1. Ca2PdCuP2 (#187), Mg substitutional on Ca (Mg(Ca)), 1 in 18: r2SCAN near-Fermi-level density of states (DOS, window half-width ≈ 0.4 eV) 0.197 states/eV per atom
2. Sr2Cu3NiAs4 (#115), neutral As monovacancy (V(As)) (site 2 of 3), 30-atom cell, from the pure elements: PBEsol formation enthalpy 0.9 eV
3. LaFeGe3 (#107): r2SCAN (remark: doubtful: the cells may be in different spin or electronic states, so their differences needn't come from the stated change) near-Fermi-level density of states (DOS, window half-width ≈ 0.2 eV) 0.470 states/eV per atom
4. InAlPSb (R3m), (11-20) surface, 10.5 Å film: PET-OMat-S (machine-learned potential) surface formation energy 0.2 J/m²
5. Mg3CdZn4S8 (#156): HSE06 theoretical width of the largest electronic gap close to EF 2.907 eV, theoretical ε(lowest unoccupied) − ε(highest occupied) 2.907 eV
6. CsCdTlCl6 (#149), neutral interstitial Kr (Kr(i)), 27-atom cell, from the pure elements: r²SCAN+rVV10 formation enthalpy 0.3 eV
7. Sn3Pt2S10 (#164), neutral native Sn interstitial (Sn(i)), 45-atom cell: rev-vdW-DF2 largest on-site spin moment 0.000 μB
8. CoPt2Cu (P4/mmm): PET-OMat-S (machine-learned potential) elastic stiffness coefficient c44 97.00 GPa, Poisson's ratio (Voigt–Reuss–Hill average) 0.315, longitudinal sound velocity vl (polycrystalline) 4.325 km s⁻¹, speed of sound (shear waves, polycrystal) 2.248 km s⁻¹, elastic-constant Debye temperature TD 313.4 K